crystal & system & method & remark & result \\
\hline
perovskite-phase SrTiO3 & (001) film clamped to the lattice of SrIrO3, space group Ima2, pseudocubic axes a ≤ b & PBEsol on r2SCAN+rVV10 geometries & not checked against measurements & mean Born effective charge Z*aa of Sr 2.57 e; average Z*bb(Sr) 2.57 e; mean strontium Born dynamical charge along c 2.52 e; mean Born effective charge Z*aa of Ti 6.67 e; average Z*bb(Ti) 6.67 e; mean titanium Born dynamical charge along c 7.20 e \\
amorphous Ga-Zn oxide (Ga:Zn = 2:1) & Ga atom (bonded to 4 O; 3.53 Å from the defect) at an O vacancy holding two H (charge +2; as one H on metal and a hydroxyl; the missing O was bonded to 3 Ga; nearest metals Ga at 1.6 Å, Ga at 2.0 Å, Ga at 2.3 Å, Zn at 3.1 Å and Ga at 3.2 Å) & r²SCAN & not checked against measurements; a learned potential made the glass; without the cell's charged background, about 0.2 eV higher per unit of positive charge; with the core hole its sign may differ & Ga 1s binding energy shift in the initial-state approximation, relative to the Ga mean in the pristine film 0.18 eV; initial-state contribution to the Ga 1s binding energy shift, referenced to the same atom with no defect present 0.11 eV \\
gaseous SeHEt⁻ & doublet, in loosely held pieces, anion of: ethylhydridoselenium & ωB97X-D3(BJ) & the ion is at best metastable & distance between the closest pair of selenium and hydrogen atoms 1.470 Å \\
Ba-alloyed SrTiO3 perovskite with 1 Ba on the Sr sublattice per 4 formula units & -1% biaxially strained (001) film, P4mm structure, pseudo-cubic axes a ≤ b, single-domain fixed-strain response at 0 K & GGA-PBEsol & the same calculation in r2SCAN+rVV10 missed its lab check; for one orientation of the dopants; the cell is polar, so this may be a frozen ferroelectric's response; its symmetry isn't settled; r2SCAN+rVV10 missed a lab check of how strain shifts anatase's soft mode; omits the quantum motion that keeps real SrTiO3 non-polar & out-of-plane ΔP at 1 MV/cm (softer polarity) 5.74 μC cm⁻²; electrostatic energy density stored at 1 MV/cm in the dielectrically softer direction along the film normal 3.09 J/cm³ \\
amorphous In-Ga-Zn oxide (In:Ga:Zn = 1:1:4) & Zn atom (neighbours O at 1.95, 1.96 and 1.98 Å; H at 1.70 Å; nearest metal Zn at 2.86 Å; 1.7 Å from the defect) at an O vacancy holding one H (charge +1; as H on metal; the missing O was bonded to 4 Zn; nearest metals Zn at 1.9 Å, Zn at 2.1 Å, Zn at 2.4 Å, Zn at 2.8 Å and Zn at 2.9 Å) & r2SCAN ΔSCF & not checked against measurements; a learned potential made the glass; without the cell's charged background, about 0.2 eV higher per unit of positive charge & Zn 2p XPS binding energy shift vs. the mean over Zn atoms in the defect-free film 0.14 eV \\
the reaction RuCp2* → Ru(Cp)* + (Cp)* on Ru(0001) precovered with 1.3 (Cp) per nm² & 1.59 nm² cell & rev-vdW-DF2 & this method missed its lab check on clean surfaces' barriers; DFT didn't follow the whole path; it binds differently on the clean surface; the clean surface's value is doubtful & change in transition-state energy from the clean surface, with both energies relative to the gas 0.54 eV \\
amorphous Si2N2O (1.7 NH2/nm², 3.4 OH/nm², 3.4 NH/nm²) & reaction O-H* + HfCl4 → O-HfCl3* + HCl, 1.18 nm² surface unit cell, gas-phase pressure of 10 Pa & transition-state theory on HSE06-D3(BJ)//r2SCAN+rVV10 & r2SCAN+rVV10 missed its lab check on sticking probabilities; its edge-sharing tetrahedra may be unusually reactive; one patch of a glass that a learned potential made; the saddle may be that of another motion; the slab has a lower form & log10 of the reaction probability at 250 °C 0.0 \\
I-atom loss on electron ionization of gaseous SiI3 (products: SiI2⁺ + I + 2 e⁻) & - & PBE0-D3(BJ)//ωB97X-D3(BJ) & not checked against measurements & thermochemical onset at 0 K 10.34 eV \\
amorphous Si3N4 with 4.3 F and 4.3 NH per nm² & etch step (*N)3SiF + F2(g) → (*N)2SiF2 + *NF (F2 breaking the Si-N back bond), at the Si that starts bonded to F at 1.58, N at 1.73, N at 1.77 and N at 1.80 Å, whose 1.80 Å bond breaks, 1.16 nm² cell & HSE06-D3(BJ)//r2SCAN+rVV10 & its edge-sharing tetrahedra may be unusually reactive; one patch of a glass that a learned potential made; one site of one small amorphous model; the surface is metastable, as it has a lower form & theoretical electronic gap of the thin product slab (surface states included, no gas-phase products present) 4.81 eV; slab HOMO energy vs. vacuum after reaction, with any gas-phase product removed -7.11 eV; slab LUMO energy vs. vacuum after reaction, with any gas-phase product removed -2.31 eV \\
gaseous MoH(CO)3⁺ & singlet, cation of: tricarbonylhydridomolybdenum & ωB97X-D3(BJ) & - & d(Mo–H) 1.652 Å; Mo–C distance (center to ligand) 1.967 Å; θ_min(C–Mo–C) 79 deg; maximum C-Mo-C angle 103 deg; narrowest C–Mo–H angle 61 deg; largest ∠C–Mo–H 112 deg \\
amorphous InGaZnO4 of low density (5.53 g/cm³) & In atom (bonded to 6 O; 3.59 Å from the defect) at interstitial H (charge -1; as H on metal; nearest metals Zn at 1.8 Å, In at 1.9 Å, Ga at 2.6 Å, Zn at 2.7 Å and Ga at 3.4 Å) & LAK on r2SCAN geometries & such values missed their lab check, which had only other elements; a learned potential made the glass; usually not the lowest form at this charge & QCC C_Q for In-115 -195 MHz \\
magnesium- and tantalum-codoped wurtzite AlN, with 25% and 12.5% of cation sites occupied, respectively & (0001) film, -2% biaxial strain, one Al30Mg12Ta6N48 SQS & r2SCAN+rVV10 & - & average Bader charge of Al 2.50 e; average Bader charge of Ta 2.50 e; average Bader charge of Mg 1.69 e; average Bader charge of N -2.29 e \\